Computed values

revTPSS gives ordered Sn0.1875Si0.3125Ge0.5 [Cm] (Cm order with 46% unlike pairs) (remark: doubtful: it includes the strain energy of another functional's geometry) an energy relative to the Cm order with 50% unlike pairs of 17.11 meV/atom.
vdW-DF gives InAl2Sb3 [Cm] (remark: doubtful: it includes the strain energy of another functional's geometry) an energy relative to the Cm order with 50% unlike pairs of 7.685 meV/atom.